Within r2SCAN ΔSCF on HSE06 geometries, a Si atom (bonded to 1 H at 1.47 Å and 3 O at 1.63 to 1.65 Å; 1.6 Å from the defect's centre; 2.6 Å into the amorphous SiO2 from the interface) at an O dangling bond (backed by one Si) (charge 0; spin moment 1 μB; 4.2 Å into the amorphous SiO2 from the interface) in a stack of SiO2/Si(111) (remark: atoms' shifts narrowly missed their lab check; one small model of the interface; the mean of any spin-split line; atoms move off their sites; the defect has rebonded away from its first site; the frozen core made Si's shifts 12% too large in test molecules; includes this model's interface dipole) is found to have a Si 2p binding energy shift with respect to the average in the interior of defect-free silicon of 3.58 eV.
A Si atom (bonded to 3 O at 1.60 to 1.62 Å and 1 N at 1.86 Å; 2.4 Å from the defect's centre; 2.6 Å into the amorphous SiO2 from the interface at the Si face (0001) of 4H-SiC) at interstitial H (charge +1; 1.4 Å into the amorphous SiO2 from the interface at the Si face (0001) of 4H-SiC) in a stack of SiO2/4H-SiC structure (polar faces) after nitridation was studied in HSE06 ΔSCF (remark: atoms' shifts narrowly missed their lab check; one small model of the interface; the frozen core made Si's shifts 12% too large in test molecules; includes this model's interface dipole), where its Si 2p XPS peak shift toward higher binding energy relative to the mean line inside defect-free 4H-SiC equals 3.36 eV.